* Ca2LuSbO6 (R-3), (11-20) surface, 5.7 Å film: r2SCAN meta-GGA electron affinity (EA) 2.9 eV
* KTlCl2 (Fm-3m), (110) surface, 10.6 Å film: HSE06 hybrid DFT electron affinity (EA) 1.6 eV
* SnPtS2Se2, neutral Sn vacancy in a sheet, 36-atom cell: DFT (PBEsol) (remark: doubtful) electron affinity (EA) 4.7 eV
* BaMnP2S8 (P-3), (10-10) surface, 10.0 Å film: HSEsol electron affinity (EA) 5.2 eV
* (100) Rb4OBr2 surface (I4/mmm), 8.1 Å thick: DFT (PBEsol) electron affinity (EA) 1.8 eV
* Hf3SSe2Te3 (R3), free-standing 2D crystal, 2L: r2SCAN+rVV10 electron affinity (EA) 4.8 eV
* SrIn2I4 (C2/m), (110) surface, 13.3 Å film: HSE06 hybrid DFT electron affinity (EA) 2.5 eV
* rock-salt SrS (Fm-3m), (110) surface, 4.2 Å film: rVV10 electron affinity (EA) 2.3 eV
* (010) GaAl2PSb2 surface (Cm), 8.4 Å thick: HSEsol electron affinity (EA) 4.0 eV
* (001) LaTiO3 surface (C2/m), 11.7 Å thick: OFR2 electron affinity (EA) 2.6 eV
* (10-11) Ti2Se3 surface (R-3c), 10.3 Å thick: r2SCAN meta-GGA electron affinity (EA) 5.0 eV
* (100) Pb2FeTaO6 surface (I4/m), 8.4 Å thick: r2SCAN+rVV10 (remark: not the ground state) electron affinity (EA) 4.7 eV
* (100) MgAc2O4 surface (I4/mmm), 9.8 Å thick: SOGGA electron affinity (EA) 1.7 eV
* (010) BeCdSe2 surface (Pmc2_1), 20.9 Å thick: r2SCAN+D3(BJ) electron affinity (EA) 3.5 eV
* (010) Cd2HgSe2Te surface (Cm), 4.4 Å thick: HISS electron affinity (EA) 3.5 eV
* CdI2-type SiS2, free-standing 2D crystal, 3L: r2SCAN+D3(BJ) electron affinity (EA) 5.0 eV
* (010) GeS2 surface (Fdd2), 20.7 Å thick: optPBE-vdW electron affinity (EA) 4.7 eV
* (100) AgCd2AlSe4 surface (I-42m), 9.0 Å thick: r2SCAN meta-GGA electron affinity (EA) 4.6 eV
* (110) InAlP2 surface (I-42d), 6.0 Å thick: WC electron affinity (EA) 4.7 eV
* (100) LiGdO2 surface (Pnma), 11.3 Å thick: DFT (PBEsol) electron affinity (EA) 2.5 eV
* (100) Ga2STe2 surface (Imm2), 8.2 Å thick: r2SCAN meta-GGA electron affinity (EA) 3.9 eV
* (11-20) BeZn3Se4 surface (R3m), 3.9 Å thick: DFT (PBEsol) electron affinity (EA) 3.2 eV
* Ga6Te2Se3S (Cm), free-standing 2D crystal, 1 monolayer: SCAN+rVV10 (remark: doubtful) electron affinity (EA) 3.7 eV
* Al5P4Sb (I-4), (100) surface, 4.4 Å film: DFT (PBEsol) electron affinity (EA) 5.0 eV
* (110) BaHfWN4 surface (P2_1/m), 7.9 Å thick: TPSS electron affinity (EA) 1.8 eV
* (110) BiAsSe surface (Pnma), 7.0 Å thick: DFT (PBEsol) electron affinity (EA) 4.3 eV
* MgWO4 (C2/c), free-standing 2D crystal, 1 monolayer: r2SCAN+D3(BJ) electron affinity (EA) 4.2 eV
* Ag2SbF8 (C2/m), (001) surface, 8.8 Å film: HSE06 hybrid DFT electron affinity (EA) 7.5 eV
* SrO4Cl2 (Ccce), sheet, 2 layers: r2SCAN+D3(BJ) electron affinity (EA) 1.9 eV
* (10-10) Pb3Sn3S2Se4 surface (P-3m1), 7.3 Å thick: vdW-DF3-opt1 electron affinity (EA) 4.4 eV
* (100) InNiO3 surface (Pnma), 10.6 Å thick: HSE06 hybrid DFT (remark: doubtful) electron affinity (EA) 6.1 eV
* (100) CdHg4Te5 surface (Imm2), 6.9 Å thick: r2SCAN meta-GGA (remark: doubtful: the cells may differ in a second way, such as a distortion that only some of them made, so their differences needn't come from the stated change) electron affinity (EA) 4.0 eV